Computed values

Calculations on tetragonal CaLa2Cu3 intermetallic in P4/mmm with PET-OMat-S (machine-learned potential) (remark: without LO-TO splitting) yield a highest phonon wavenumber at q = 0 (without LO–TO splitting) of 166 cm-1.
Calculations on monoclinic manganese cobalt selenide MnCo2Se6 in C2/m with hybrid DFT (HSE06) yield an electronic density of states near the Fermi level (within about 0.2 eV) of 0.310 states/eV per atom, a spin polarization near the Fermi level of 1.46 % and a largest on-site spin moment of 3.617 μ_B.